Simulation summary

* GaAsO4 [P21/c]: r²SCAN mean linear thermal expansion at 300 K in the full quasi-harmonic approximation by r2SCAN 7.1 10⁻⁶/K, share of the positive part of the expansion at 300 K that modes with a negative Grüneisen parameter cancel, by r2SCAN 0.00 %, ratio of the lattice thermal conductivity to the linear expansion at 300 K in r2SCAN 3.36 MW/m
* AlB2 [P6/mmm]: r²SCAN mean linear thermal expansion at 300 K in the full quasi-harmonic approximation by r2SCAN 10.9 10⁻⁶/K, lowest thermal expansion in any direction at 300 K by r2SCAN 6.2 10⁻⁶/K, highest thermal expansion in any direction at 300 K by r2SCAN 18.6 10⁻⁶/K